Simulation summary

| Formula | Space group | Method | Result |
|---|---|---|---|
| Cs₂RbTlCl₄ | No. 10 | r2SCAN+rVV10 | mean Bader basin volume (Cs) 39.2 Å³; mean Bader basin volume (Rb) 28.7 Å³; mean Bader basin volume (Tl) 34.1 Å³; mean Bader basin volume (Cl) 37.7 Å³ |
| HfPdAg | Cmcm | DFT (r2SCAN) | interband ε2 (3 eV) 11; interband ε2 (5 eV) 13 |
| Sc₆CoTe₂ | No. 189 | DFT (r2SCAN) | electrons per atom (filled shells, Te 5p) 4.6; band centre from the Fermi level (filled shells, Te 5p) -4.68 eV |
| C6H18Cl4P2Re | P21/c | r2SCAN+rVV10 | field gradient Vzz (Re) -17.0 ×10²¹ V/m²; field gradient's asymmetry (Re) 0.22; quadrupole coupling size (Re) 795 MHz; highest NQR line (Re) 236 MHz; field gradient Vzz (P) -6.34 ×10²¹ V/m²; field gradient's asymmetry (P) 0.02 |
| Y₃Ir₂ | No. 164 | DFT (r2SCAN) | absorption of a small sphere in water (400 to 700 nm) 16 μm²/μm³; absorption of a small sphere in water (700 to 1350 nm) 8.1 μm²/μm³ |
| Bi₃SbSe₆ | No. 11 | r2SCAN+rVV10 | field gradient Vzz (Sb) -16.7 ×10²¹ V/m²; field gradient's asymmetry (Sb) 0.14; quadrupole coupling size (Sb) 220 MHz; highest NQR line (Sb) 65.6 MHz |
| V4SbTe8 | F-43m | r2SCAN+rVV10 | magnetic moment 0.61 μB/atom |
| Fe₄Ga | No. 87 | DFT (r2SCAN) | reflectance (450 nm) 52 %; reflectance (550 nm) 53 %; reflectance (633 nm) 54 %; reflectance (650 nm) 55 % |
| VRu₆Si₅ | No. 65 | DFT (r2SCAN) | density 8.82 g/cm³ |
| CdZrI6 | P-31m | r2SCAN+rVV10 | mean Bader charge (Cd) 0.87 e; mean Bader charge (Zr) 2.03 e; mean Bader charge (I) -0.48 e |
| DyNiAl₂ | No. 63 | DFT (r2SCAN) | bulk modulus 99 GPa |
| GeSe | I4/m | r2SCAN+rVV10 | distance to the next valence band 0.02 eV |